Q: What does HSE06 give for NdOsH5 (Cmcm, orthorhombic) (remark: 4f levels left out)?
A: The calculated energy band gap is 2.49 eV.

Q: What does HSE06 give for Cs2K3NaBr6 (C2/m)?
A: The calculated energy band gap is 5.40 eV.

Task: estimate the r2SCAN result for Sr2Ag3InAl4 (P-4m2, tetragonal).
Answer: calculated energy band gap 0.00 eV

Task: estimate the HSE06 result for Ba2GdMoO6 (C2/m, monoclinic).
Answer: calculated energy band gap 1.22 eV

Q: What does HSE06 give for ScPtP (P-6m2, hexagonal)?
A: The calculated energy band gap is 0.00 eV.

Task: estimate the HSE06 result for Zr3N2 (R-3c).
Answer: calculated energy band gap 0.00 eV

Q: What does r2SCAN give for filled skutterudite PrRu4Sb12 (remark: 4f levels left out)?
A: The calculated energy band gap is 0.00 eV.
As measured, it has a band gap of 0 eV (filled skutterudite, a metal, no gap).

Task: estimate the HSE06 result for C14H10N6 (P-1, triclinic).
Answer: calculated energy band gap 4.12 eV

Task: estimate the HSE06 result for Cd(OH)F (P212121, orthorhombic).
Answer: calculated energy band gap 3.80 eV

Q: What does r2SCAN give for Sr3NF3 (Pm-3m)?
A: The calculated energy band gap is 1.52 eV.

Q: What does HSE06 give for Au4Bi3Sb (Pm-3m, cubic)?
A: The calculated energy band gap is 0.00 eV.

Task: estimate the HSE06 result for RbGdBeSe3 (Cmcm, orthorhombic).
Answer: calculated energy band gap 2.92 eV

Q: What does HSE06 give for ordered Cd0.5Zn0.5Te (Cm, monoclinic)?
A: The calculated energy band gap is 1.83 eV.

Task: estimate the HSE06 result for CsSb4F13 (I-4, tetragonal).
Answer: calculated energy band gap 6.05 eV

Q: What does HSE06 give for BaNi3Si2 (C2/m)?
A: The calculated energy band gap is 0.00 eV.

Task: estimate the HSE06 result for Ca3Cr2H12 (P-3m1, trigonal).
Answer: calculated energy band gap 4.04 eV

Q: What does HSE06 give for AlTiW2O8 (P-1)?
A: The calculated energy band gap is 1.13 eV.

Q: What does HSE06 give for In2CrCl2F2 (P-1, triclinic)?
A: The calculated energy band gap is 2.49 eV.

Q: What does HSE06 give for FrOH·H2O (Amm2, orthorhombic)?
A: The calculated energy band gap is 5.37 eV.

Task: estimate the GW (G₀W₀@r2SCAN) result for ordered CdSn0.5Ge0.5P2 (I-4, tetragonal).
Answer: calculated energy band gap 1.37 eV

Task: estimate the HSE06 result for RuXeF7 (P21/c, monoclinic).
Answer: calculated energy band gap 3.59 eV

Task: estimate the HSE06 result for CsRb2MnO4 (I-42m, tetragonal).
Answer: calculated energy band gap 3.80 eV

Q: What does r2SCAN give for Ta2Nb2Rh (I4/mmm, tetragonal)?
A: The calculated energy band gap is 0.00 eV.

Task: estimate the HSE06 result for C18H18N4O4 (P-1, triclinic).
Answer: calculated energy band gap 3.40 eV